Simulation summary

HfPtSi (space group Pnma), As_Si center, 1 in 8
functional: DFT-r2SCAN
lattice constant a: 6.576 Å
lattice constant b: 3.901 Å
lattice constant c: 7.548 Å
mean distance from the doped site to its 9 nearest neighbours: 2.707 Å
change in volume per atom: 0.848 %

Ca₂Pd₃AgAs₄ (space group P4̄m2)
functional: DFT-r2SCAN
lattice constant a: 4.343 Å
lattice constant c: 10.38 Å

SrPtGa (space group P6̄m2), Cd_Ga center, 1 in 8
functional: DFT-r2SCAN
lattice constant a: 4.375 Å
lattice constant c: 4.408 Å
mean distance from the doped site to its 3 nearest neighbours: 2.708 Å
change in volume per atom: 0.347 %

InGaSb2 (space group P3m1)
functional: DFT-r2SCAN
lattice constant a: 4.476 Å
lattice constant c: 7.398 Å